DFT results

shorted metal-ferroelectric-metal structure of Pca2_1 Hf$_{0.5}$Zr$_{0.5}$O$_2$(001) with Mo(110) as top and bottom electrodes, film: 10 cation layers, ordered alloy, single domain, electrodes: BCC Mo strained to film, interfaces: abrupt, polarization reference: cubic fluorite; r2SCAN+rVV10 (remark: not checked against measurements); minimum principal strain of the electrode matched to the film (tensile positive) 0.7 %; principal strain ε$_{max}$ of the electrode constrained to the film lattice (negative if compressive) 2.6 %